crystal, space group, case, method, m_e* [m₀]
monoclinic YLuSi2O7, "C2/m, monoclinic", -, WC, 0.48
Sn3SiO8, Pmmm, +2% biaxial strain in the (010) plane, AM05, 0.17